Formula	Symmetry	System	Theory	Remark	Result
CaMg2Cu2	C2/m	neutral B interstitial, 45-atom cell	r2SCAN	-	density of states within about 0.4 eV of the Fermi energy 0.438 states/eV per atom
HgZn$_{2}$S$_{3}$ (1 1 0)	#4	11.4 Å film	r2SCAN	-	ionisation energy 6.20 eV
Pd$_{2}$Te$_{3}$ (10$\bar{1}$0)	#164	7.1 Å film	HSE06	doubtful: it includes the strain energy of another functional's geometry	surface energy σ 0.21 J m⁻²
Sc$_{2}$FeC$_{2}$	#12	-	HSE06	-	density of states within about 0.4 eV of the Fermi energy 0.281 states/eV per atom; spin polarization near the Fermi level -16.26 %; largest atomic spin magnetic moment 2.126 μB
K$_{2}$BC$_{3}$N$_{3}$ (0 1 0)	#43	10.0 Å film	PBEsol	-	CBM depth below vacuum 1.55 eV
Hf$_{4}$C$_{2}$AsTe	#187	nitrogen replacing carbon (NC), 1 in 8	r²SCAN+SOC	-	density of states within about 0.4 eV of the Fermi energy 0.256 states/eV per atom
PdNiP	-	(100)-oriented slab, about 14 Å thick (on the ordered crystal's own axes)	PBEsol	-	density of states within about 0.2 eV of the Fermi energy 0.470 states/eV per atom
AgInSe$_{2}$	#166	-	HSE06	doubtful: the average over energy may be far from the value at the Fermi level itself, and can even change the other way	density of states within about 0.4 eV of the Fermi energy 0.221 states/eV per atom
SrZnGa$_{2}$Sn	#44	-	PET-OMat-S (machine-learned potential)	-	G$_{Hill}$ 15.50 GPa; polycrystalline Young's modulus (Hill) 41.51 GPa; Hill-averaged Poisson ratio 0.339; longitudinal acoustic velocity (polycrystalline average) 3.316 km s⁻¹; v$_{t}$ (polycrystal) 1.636 km s⁻¹; Θ$_{D}$ (elastic) 190.7 K
Ca$_{3}$AuSn$_{3}$Ge$_{2}$	#157	scandium replacing calcium (ScCa), 1 in 9	AM05	-	density of states within about 0.4 eV of the Fermi energy 0.416 states/eV per atom
Pd$_{3}$Ag	#65	neutral nitrogen at an interstitial site (N$_{\mathrm{i}}$), 32-atom cell	HSE06	-	density of states within about 0.4 eV of the Fermi energy 0.624 states/eV per atom
FrAg$_{2}$CuTeS	#8	-	LAK	doubtful: it includes the strain energy of another functional's geometry	formation energy referenced to the C2/m phases of FrAg$_{2}$CuTe$_{2}$ and FrAg$_{2}$CuS$_{2}$ 5.035 meV/atom
AgCuS$_{6}$	#12	-	LDA	doubtful: it includes the strain energy of another functional's geometry	formation enthalpy -0.09 eV/atom
ordered PbS$_{0.2}$Te$_{0.8}$	#12	sodium replacing lead (NaPb) (next to 6 Te), 1 in 15	PET-MAD-S 1.6 (machine-learned potential)	-	substitution energy E$_{sub}$ -1.17 eV
Mg$_{5}$HfAu$_{6}$ (1 0 0)	#12	20.9 Å film	r2SCAN	-	density of states within about 0.2 eV of the Fermi energy 0.365 states/eV per atom
Cu₂PrSi₂	I4/mmm	-	MACE-MPA-0 (machine-learned potential)	-	volume 16.9 Å3/atom
ordered Cd$_{0.75}$Hg$_{0.25}$Te	#121	bismuth replacing tellurium (BiTe), 1 in 16	r²SCAN+rVV10	doubtful	total spin moment m$_{s}$ of the cell 0.333 μB; largest atomic spin magnetic moment 0.091 μB
Sc2ZrIn	I4/mmm	(100) surface, 8.8 Å film	vdW-DF-cx	-	work function φ 3.53 eV
SbAuF$_{6}$	#2	neutral gold vacancy (VAu), 32-atom cell	OFR2	-	theoretical maximum gap around the Fermi energy 2.262 eV; theoretical E$_{LUMO}$ − E$_{HOMO}$ 0.000 eV
Zr$_{2}$FeSi$_{2}$ (0 1 0)	#12	5.8 Å film	PBEsol	-	density of states within about 0.2 eV of the Fermi energy 0.955 states/eV per atom; spin polarization near the Fermi level -9.77 %; largest atomic spin magnetic moment 1.623 μB
CoPt3	P-6m2	Mn substituting for Co, 1 in 9	HSE12s	-	density of states within about 0.4 eV of the Fermi energy 0.570 states/eV per atom; spin polarization near the Fermi level -12.01 %; largest atomic spin magnetic moment 4.324 μB
Mn$_{2}$GeBr$_{6}$	#12	-	HSE06	doubtful: differences from other cells or methods may come from unequal k-meshes, smearings or other settings	orientationally averaged effective hole mass (harmonic average) 1.052 mₑ
Y$_{3}$Ge$_{2}$ (1 0 1)	#127	7.3 Å film	r2SCAN	-	density of states within about 0.2 eV of the Fermi energy 0.834 states/eV per atom
MoCo$_{2}$Al (1 1 0)	#123	7.6 Å film	PBEsol	-	work function φ 4.74 eV